Relaxed structures from a DFT study of these cases:
- the (0001) twin boundary in WC-type TaN; pulled along its normal at 0 K with the lateral lattice held, 16-site bicrystal 2.9 Å across at its narrowest with boundaries 11 Å apart
- a perfect crystal of WC-type TaN; pulled normal to (0001) at 0 K with the lateral lattice held and no shear, in its smallest cell

They can include metastable forms, forms that only their symmetry keeps from distorting, and reference structures, such as a clean host or a free molecule. Many lattices were held, and may come from another functional. Learned potentials proposed many of the starting structures, and made any amorphous part.

A periodic cell (1 N and 1 Ta atoms), relaxed in RPBE with the lattice held, which leaves a tensile stress of 98.6 GPa along z:
2
Lattice="0 0 -3.7003 -2.9659 0 0 -1.4829 2.5685 0" pbc="T T T"
N -2.966 1.712 -1.85
Ta 0 0 0

A periodic cell (1 N and 1 Ta atoms), relaxed in RPBE with the lattice held, which leaves a tensile stress of 100.7 GPa along z:
2
Lattice="0 0 -3.7877 -2.9659 0 0 -1.4829 2.5685 0" pbc="T T T"
N -2.966 1.712 -1.894
Ta 0 0 0

A periodic cell (1 N and 1 Ta atoms), relaxed in RPBE with the lattice held, which leaves a tensile stress of 100.8 GPa along z:
2
Lattice="0 0 -3.8751 -2.9659 0 0 -1.4829 2.5685 0" pbc="T T T"
N -2.966 1.712 -1.938
Ta 0 0 0

A periodic cell (1 N and 1 Ta atoms), relaxed in RPBE with the lattice held, which leaves a tensile stress of 99.2 GPa along z:
2
Lattice="0 0 -3.9625 -2.9659 0 0 -1.4829 2.5685 0" pbc="T T T"
N -2.966 1.712 -1.981
Ta 0 0 0

A periodic cell (1 N and 1 Ta atoms), relaxed in RPBE with the lattice held, which leaves a tensile stress of 95.9 GPa along z:
2
Lattice="0 0 -4.0499 -2.9659 0 0 -1.4829 2.5685 0" pbc="T T T"
N -2.966 1.712 -2.025
Ta 0 0 0

A periodic cell (1 N and 1 Ta atoms), relaxed in RPBE with the lattice held, which leaves a tensile stress of 91.4 GPa along z:
2
Lattice="0 0 -4.1373 -2.9659 0 0 -1.4829 2.5685 0" pbc="T T T"
N -2.966 1.712 -2.069
Ta 0 0 0

A periodic cell (1 N and 1 Ta atoms), relaxed in RPBE with the lattice held, which leaves a tensile stress of 100.2 GPa along z:
2
Lattice="0 0 -3.9188 -2.9659 0 0 -1.4829 2.5685 0" pbc="T T T"
N -2.966 1.712 -1.959
Ta 0 0 0

A periodic cell (1 N and 1 Ta atoms), relaxed in RPBE with the lattice held, which leaves a tensile stress of 100.6 GPa along z:
2
Lattice="0 0 -3.8969 -2.9659 0 0 -1.4829 2.5685 0" pbc="T T T"
N -2.966 1.712 -1.948
Ta 0 0 0
